Mo₆Ta₂TiZr (Amm2), -1.5% biaxial strain in the (001) plane, other dimensions held by r2SCAN → density of states within about 0.2 eV of the Fermi energy 0.790 states/eV per atom, E_strained − E_unstrained 11.12 meV atom⁻¹, mean in-plane stress (negative in compression) -7.402 GPa
Zn₂AuCaSi (I4mm) by optB88-vdW → density of states within about 0.2 eV of the Fermi energy 0.318 states/eV per atom